Task: estimate the r2SCAN+SOC result for the (010) surface of La3Pd3Ge in Imm2 (10.8 Å film).
Answer: mean density of states in a window of roughly ±0.2 eV centred on E_F 0.625 states/eV per atom

Q: What does r2SCAN give for the (11-20) facet of RhMnAs in P6₃mc, hexagonal (6.0 Å film)?
A: The mean density of states in a window of roughly ±0.2 eV centred on E_F is 0.546 states/eV per atom, the degree of spin polarisation around E_F is 2.41 % and the largest local spin magnetic moment μ_spin is 4.000 μ_B.

Q: What does PBEsol give for Rh5Zn in P4/mmm?
A: The mean density of states in a window of roughly ±0.2 eV centred on E_F is 1.221 states/eV per atom, the G_Hill is 131.5 GPa, the VRH-averaged elastic modulus E is 336.5 GPa, the C11 is 461.5 GPa, the C12 is 124.9 GPa and the C13 is 194.7 GPa.

Task: estimate the HSEsol result for ordered Zr₀.₅Ti₀.₅Pd in P4/mmm, tetragonal.
Answer: mean density of states in a window of roughly ±0.2 eV centred on E_F 0.656 states/eV per atom and Fermi-surface average of v_F 4.939 10⁵ m/s

Q: What does LDA give for Ga₃ZnCa in I-4m2, tetragonal?
A: The mean density of states in a window of roughly ±0.2 eV centred on E_F is 0.209 states/eV per atom.

Q: What does PBEsol give for Rh in R-3m, rhombohedral?
A: The mean density of states in a window of roughly ±0.2 eV centred on E_F is 1.487 states/eV per atom and the Fermi-surface average of v_F is 4.102 10⁵ m/s.

Task: estimate the PBEsol result for a (001) film of SrCa4Au2 (about 8 Å thick (on the ordered crystal's own axes)).
Answer: mean density of states in a window of roughly ±0.2 eV centred on E_F 0.690 states/eV per atom

Task: estimate the rev-vdW-DF2 result for a free-standing 2D crystal of Ta₇Se₁₂ in C2/m, monoclinic (2 layers).
Answer: mean density of states in a window of roughly ±0.2 eV centred on E_F 0.492 states/eV per atom

Q: What does PBEsol give for Ni₅Pt in P-3m1, trigonal?
A: The mean density of states in a window of roughly ±0.2 eV centred on E_F is 1.628 states/eV per atom, the degree of spin polarisation around E_F is -77.95 % and the largest local spin magnetic moment μ_spin is 0.706 μ_B.

Task: estimate the r2SCAN+rVV10 result for the (101) facet of ZnCr₄V₅ in P4/mmm, tetragonal (8.6 Å film).
Answer: mean density of states in a window of roughly ±0.2 eV centred on E_F 1.018 states/eV per atom

Q: What does optB88-vdW give for La₅PSe₄ in I4/mmm, tetragonal?
A: The mean density of states in a window of roughly ±0.2 eV centred on E_F is 0.503 states/eV per atom.

Task: estimate the PBEsol result for Cu₄PtCo in P-3m1, trigonal.
Answer: mean density of states in a window of roughly ±0.2 eV centred on E_F 0.586 states/eV per atom, degree of spin polarisation around E_F -43.11 %, G_Hill 78.92 GPa, VRH-averaged elastic modulus E 208.8 GPa, C11 350.3 GPa and C12 143.8 GPa

Task: estimate the PBEsol result for the (100) facet of Pd₂Pt₂Ca₂P₃ in I-4m2, tetragonal (4.1 Å film).
Answer: mean density of states in a window of roughly ±0.2 eV centred on E_F 0.534 states/eV per atom

Q: What does r2SCAN+SOC give for the (100) surface of TiPt8 in I4/mmm (16.6 Å film)?
A: The mean density of states in a window of roughly ±0.2 eV centred on E_F is 1.002 states/eV per atom.

Q: What does PBEsol+SOC give for the (100) facet of Ni₂PdFe₂ in P4/mbm, tetragonal (6.7 Å film)?
A: The mean density of states in a window of roughly ±0.2 eV centred on E_F is 0.981 states/eV per atom, the largest local spin magnetic moment μ_spin is 2.977 μ_B and the maximum on-site orbital magnetic moment (absolute value) is 0.074 μ_B.

Q: What does PBEsol give for the (001) facet of FeTlBr₃ in Pnma, orthorhombic (15.1 Å film)?
A: The mean density of states in a window of roughly ±0.2 eV centred on E_F is 0.773 states/eV per atom, the degree of spin polarisation around E_F is -100 % and the largest local spin magnetic moment μ_spin is 3.475 μ_B.

Task: estimate the HSE06 result for TmAl3 in Pm-3m.
Answer: mean density of states in a window of roughly ±0.2 eV centred on E_F 0.403 states/eV per atom, degree of spin polarisation around E_F -36.29 % and largest local spin magnetic moment μ_spin 1.149 μ_B

Task: estimate the r2SCAN result for the (001) facet of RuY₃Ba in Pmma, orthorhombic (19.9 Å film).
Answer: mean density of states in a window of roughly ±0.2 eV centred on E_F 1.010 states/eV per atom

Task: estimate the HSE06 result for NiPd₆Cr₂ in Fmmm, orthorhombic (remark: not the ground state).
Answer: mean density of states in a window of roughly ±0.2 eV centred on E_F 0.433 states/eV per atom, degree of spin polarisation around E_F 22.04 % and largest local spin magnetic moment μ_spin 3.287 μ_B

Q: What does HSE06 give for the (100) facet of NbLaPO in P4/nmm, tetragonal (6.0 Å film)?
A: The mean density of states in a window of roughly ±0.2 eV centred on E_F is 0.451 states/eV per atom.

Task: estimate the r2SCAN result for the (010) facet of MoTi₃C₄ in C2/m, monoclinic (4.6 Å film).
Answer: mean density of states in a window of roughly ±0.2 eV centred on E_F 0.494 states/eV per atom

Q: What does BEEF-vdW give for the (010) facet of Cu₂I₃ in Cc, monoclinic (12.3 Å film)?
A: The mean density of states in a window of roughly ±0.2 eV centred on E_F is 0.962 states/eV per atom.

Task: estimate the PBEsol result for the (110) surface of Ca2Sn2AsP in P4mm (11.8 Å film).
Answer: mean density of states in a window of roughly ±0.2 eV centred on E_F 0.285 states/eV per atom

Q: What does r2SCAN+SOC give for Ga₂AgAu₂Sc in P-3m1, trigonal?
A: The mean density of states in a window of roughly ±0.2 eV centred on E_F is 0.447 states/eV per atom.

Task: estimate the HSE06 result for the (10-10) facet of Zn₆Pd₃La₂ in P-62m, hexagonal (13.2 Å film) (remark: doubtful).
Answer: mean density of states in a window of roughly ±0.2 eV centred on E_F 0.399 states/eV per atom

Q: What does HISS give for the (010) facet of InZr₅ in Cmmm, orthorhombic (20.4 Å film)?
A: The mean density of states in a window of roughly ±0.2 eV centred on E_F is 1.066 states/eV per atom.

Task: estimate the PBEsol result for the (010) facet of Rh₂W in Pnma, orthorhombic (8.7 Å film).
Answer: mean density of states in a window of roughly ±0.2 eV centred on E_F 0.968 states/eV per atom

Task: estimate the PBEsol result for VBaS₃ in Cmc2₁, orthorhombic.
Answer: mean density of states in a window of roughly ±0.2 eV centred on E_F 0.585 states/eV per atom, degree of spin polarisation around E_F 77.31 % and largest local spin magnetic moment μ_spin 0.481 μ_B

Q: What does r2SCAN+SOC give for the (001) facet of ScY₄La₄ in I4/mmm, tetragonal (10.1 Å film)?
A: The mean density of states in a window of roughly ±0.2 eV centred on E_F is 1.711 states/eV per atom.

Task: estimate the AM05 result for the (10-10) facet of InCuLa in P-62m, hexagonal (6.4 Å film).
Answer: mean density of states in a window of roughly ±0.2 eV centred on E_F 0.974 states/eV per atom

Q: What does r2SCAN give for the (11-20) facet of AuTi₄C₂As in P-6m2, hexagonal (4.6 Å film)?
A: The mean density of states in a window of roughly ±0.2 eV centred on E_F is 0.583 states/eV per atom.

Q: What does mTASK give for the (110) surface of HfTiMoCu in P4mm (6.9 Å film)?
A: The mean density of states in a window of roughly ±0.2 eV centred on E_F is 0.785 states/eV per atom.